First-principles data

Crystal & System & Functional & Remark & Result \\
\hline
gas-phase ligand exchange between NbCl$_{5}$ and Si$_{2}$H$_{6}$ to form NbHCl$_{4}$ and SiH$_{3}$SiH$_{2}$Cl & - & transition-state theory with Eckart tunneling on ωB97M-V//ωB97X-D3(BJ) & not checked against measurements & high-pressure-limit log₁₀(reaction efficiency per collision) at 100 °C -14.4; high-pressure-limit log₁₀(reaction efficiency per collision) at 200 °C -12.4; high-pressure-limit log₁₀(reaction efficiency per collision) at 300 °C -11.1; high-pressure-limit log₁₀(reaction efficiency per collision) at 400 °C -10.2 \\
the gas-phase addition WOF4 + HCl → W(OH)ClF4 & - & transition-state theory with Eckart tunneling on ωB97M-V//ωB97X-D3(BJ) & not checked against measurements; may be far slower at low pressure & high-pressure-limit log₁₀(reaction efficiency per collision) at 100 °C -15.5; high-pressure-limit log₁₀(reaction efficiency per collision) at 200 °C -13.1; high-pressure-limit log₁₀(reaction efficiency per collision) at 300 °C -11.5; high-pressure-limit log₁₀(reaction efficiency per collision) at 400 °C -10.3 \\
the gas-phase protolysis MoCl5 + (CH3)2NNH2 → Mo(CH3N(CH3)NH)Cl4 + HCl & - & transition-state theory with Eckart tunneling on ωB97M-V//ωB97X-D3(BJ) & this method missed its lab check on rates; overstated, as the saddle lies below the reactants & high-pressure-limit log₁₀(reaction efficiency per collision) at 100 °C -0.5; high-pressure-limit log₁₀(reaction efficiency per collision) at 200 °C -1.7; high-pressure-limit log₁₀(reaction efficiency per collision) at 300 °C -2.5; high-pressure-limit log₁₀(reaction efficiency per collision) at 400 °C -3.1 \\
the gas-phase reaction Hf(CH3O)(MeCp)2(CH3) + Si(OH)(NH2)3 → Hf(OSi(NH2)3)(MeCp)2(CH3) + CH3OH & second reactant: a molecular model of a silanol on nitride; surface modeled: silicon nitride & transition-state theory with Eckart tunneling on ωB97M-V//ωB97X-D3(BJ) & not checked against measurements; overstated, as the saddle lies below the reactants & high-pressure-limit log₁₀(reaction efficiency per collision) at 100 °C -6.6; high-pressure-limit log₁₀(reaction efficiency per collision) at 200 °C -6.9; high-pressure-limit log₁₀(reaction efficiency per collision) at 300 °C -7.1; high-pressure-limit log₁₀(reaction efficiency per collision) at 400 °C -7.3 \\
OH-terminated amorphous Al$_{2}$O$_{3}$ (7.2 OH nm⁻²) & reaction [C2H5O]* + Mo(NtBu)2(NMe2)2 → NMe2* + [C2H5O]Mo(NtBu)2(NMe2) (Mo(NtBu)2(NMe2)2 = bis(tert-butylimido)bis(dimethylamido)molybdenum) at a full inhibitor layer of ethanol (bound by EtOH + OH* → C2H5O* + H2O; 5.4 per nm²), 1.11 nm² slab cell, gas phase at 10 Pa & transition-state theory on HSE06-D3(BJ)//r²SCAN+rVV10 & not checked against measurements; from a constrained structure, not a true saddle; one patch of a glass that a learned potential made; the constraint may raise the top; the products lie above the transition state; the slab has a lower form; with estimated vibrations & log10 of the reactive uptake coefficient at 250 °C -22.0 \\
gas-phase reaction Si(OCH3)3(CH2CH2CH3) + SiH(OSiH3)3 → Si(OCH3)2(CH2CH2CH3)(Si(OSiH3)3) + CH3OH & second reactant: a molecular model of a hydride; surface modeled: silica & transition-state theory with Eckart tunneling on ωB97M-V//ωB97X-D3(BJ) & not checked against measurements & high-pressure-limit log₁₀(reaction efficiency per collision) at 100 °C -42.1; high-pressure-limit log₁₀(reaction efficiency per collision) at 200 °C -34.8; high-pressure-limit log₁₀(reaction efficiency per collision) at 300 °C -29.9; high-pressure-limit log₁₀(reaction efficiency per collision) at 400 °C -26.5 \\
amorphous Si$_{2}$N$_{2}$O (1.7 NH$_{2}$/nm², 3.4 OH/nm², 3.4 NH/nm²) & reaction N-H* + MoCl5 → N-MoCl4* + HCl at a full inhibitor layer of (dimethylamino)trimethylsilane (bound by SiMe3(NMe2) + H* → SiC3H9* + C2H7N; 2.5 per nm²), 1.18 nm² slab cell, gas phase at 10 Pa & transition-state theory on HSE06-D3(BJ)//r²SCAN+rVV10 & not checked against measurements; its edge-sharing tetrahedra may be unusually reactive; one patch of a glass that a learned potential made; the slab has a lower form; with estimated vibrations & log10 of the reactive uptake coefficient at 400 °C -6.3 \\
abstraction reaction SiH$_{3}$N(CH$_{3}$)$_{2}$ + CH$_{3}$ → SiH$_{2}$N(CH$_{3}$)$_{2}$ + CH$_{4}$ in the gas phase & - & transition-state theory with Eckart tunneling on ωB97M-V//ωB97X-D3(BJ) & - & high-pressure-limit log₁₀(reaction efficiency per collision) at 100 °C -7.6; high-pressure-limit log₁₀(reaction efficiency per collision) at 200 °C -6.7; high-pressure-limit log₁₀(reaction efficiency per collision) at 300 °C -6.1; high-pressure-limit log₁₀(reaction efficiency per collision) at 400 °C -5.7 \\
bare (100) face of TiN & reaction Hf(NMe2)4 → C8H23HfN4* + H* (by C-H scission, on the surface's metal atoms; Hf(NMe2)4 = tetrakis(dimethylamido)hafnium) at a full inhibitor layer of acetic acid (bound by AcOH → C2H3O2* + ½ H2; 5.6 per nm²), 1.78 nm² slab cell, gas phase at 10 Pa & transition-state theory on optB88-vdW//r²SCAN+rVV10 & not checked against measurements; from a constrained structure, not a true saddle; with estimated vibrations & log10 of the reactive uptake coefficient at 250 °C -33.8 \\
the gas-phase reaction MoO2Br2 + HOSiH2OSiH2OH → MoO2(OSiH2OSiH2OH)Br + HBr & second reactant: a molecular model of a pair of neighbouring silanols; surface modeled: silica & transition-state theory with Eckart tunneling on ωB97M-V//ωB97X-D3(BJ) & not checked against measurements; a proton relay through the neighboring OH wasn't searched, and can be far lower; another of the model's groups binds in the highest saddle, which may lie too low & high-pressure-limit log₁₀(reaction efficiency per collision) at 100 °C -7.7; high-pressure-limit log₁₀(reaction efficiency per collision) at 200 °C -7.7; high-pressure-limit log₁₀(reaction efficiency per collision) at 300 °C -7.6; high-pressure-limit log₁₀(reaction efficiency per collision) at 400 °C -7.5 \\
gas-phase conversion of GeCl$_{4}$ to GeCl$_{3}$OCHO via protonolysis by HCOOH with release of HCl & - & transition-state theory with Eckart tunneling on ωB97M-V//ωB97X-D3(BJ) & this method missed its lab check on rates & high-pressure-limit log₁₀(reaction efficiency per collision) at 100 °C -15.4; high-pressure-limit log₁₀(reaction efficiency per collision) at 200 °C -13.2; high-pressure-limit log₁₀(reaction efficiency per collision) at 300 °C -11.8; high-pressure-limit log₁₀(reaction efficiency per collision) at 400 °C -10.7 \\
the gas-phase insertion GeCl4 + SiF2 → GeCl3SiClF2 & - & transition-state theory with Eckart tunneling on ωB97M-V//ωB97X-D3(BJ) & this method missed its lab check on rates; may be far slower at low pressure & high-pressure-limit log₁₀(reaction efficiency per collision) at 100 °C -12.9; high-pressure-limit log₁₀(reaction efficiency per collision) at 200 °C -11.2; high-pressure-limit log₁₀(reaction efficiency per collision) at 300 °C -10.1; high-pressure-limit log₁₀(reaction efficiency per collision) at 400 °C -9.3 \\
gas-phase reaction Ru(cyclo[CHCHCHCHN])(EtCp) + Si(OH)(NH2)3 → Ru(cyclo[CHCHCHCHN])(OSi(NH2)3) + EtCpH & second reactant: a molecular model of a silanol on nitride; surface modeled: silicon nitride; EtCpH: 1-ethylcyclopentadiene & transition-state theory with Eckart tunneling on ωB97M-V//ωB97X-D3(BJ) & not checked against measurements; another of the model's groups binds in the highest saddle, which may lie too low; part of the path wasn't followed, so the barrier may be higher & high-pressure-limit log₁₀(reaction efficiency per collision) at 100 °C -31.2; high-pressure-limit log₁₀(reaction efficiency per collision) at 200 °C -26.3; high-pressure-limit log₁₀(reaction efficiency per collision) at 300 °C -23.0; high-pressure-limit log₁₀(reaction efficiency per collision) at 400 °C -20.7 \\
gas-phase abstraction from RhCl(PF₃)₂ by CH₃ to form Rh(PF₃)₂ and CH₃Cl & - & transition-state theory with Eckart tunneling on ωB97M-V//ωB97X-D3(BJ) & not checked against measurements & high-pressure-limit log₁₀(reaction efficiency per collision) at 100 °C -7.2; high-pressure-limit log₁₀(reaction efficiency per collision) at 200 °C -6.6; high-pressure-limit log₁₀(reaction efficiency per collision) at 300 °C -6.1; high-pressure-limit log₁₀(reaction efficiency per collision) at 400 °C -5.8 \\
the gas-phase addition WOF4 + N2H4 → W(NH2NH)(OH)F4 & - & transition-state theory with Eckart tunneling on ωB97M-V//ωB97X-D3(BJ) & not checked against measurements; may be far slower at low pressure & high-pressure-limit log₁₀(reaction efficiency per collision) at 100 °C -11.5; high-pressure-limit log₁₀(reaction efficiency per collision) at 200 °C -10.5; high-pressure-limit log₁₀(reaction efficiency per collision) at 300 °C -9.7; high-pressure-limit log₁₀(reaction efficiency per collision) at 400 °C -9.1 \\
OH-terminated amorphous TiO$_{2}$ (4.1 OH nm⁻²) & reaction O-H* + HfCl4 → O-HfCl3* + HCl at a full inhibitor layer of butanethiol (bound by BuSH + OH* → C4H9S* + H2O; 2.7 per nm²), less one molecule per cell,, 1.46 nm² slab cell, gas phase at 10 Pa & transition-state theory on rev-vdW-DF2//r²SCAN+rVV10 & not checked against measurements; an unconfirmed saddle; one patch of a glass that a learned potential made; with estimated vibrations & log10 of the reactive uptake coefficient at 250 °C 0.0 \\